β-Si3N4 in P63/m, Rh on Si's site, charge +1 by HSE06 (remark: its small supercell probably lowers the symmetry) → on-site spring constant k_min of rhodium in the most compliant direction 19.4 eV/Å², on-site IFC of Rh (intermediate axis) 33.9 eV/Å², on-site force constant of Rh along the stiffest direction 45.5 eV/Å²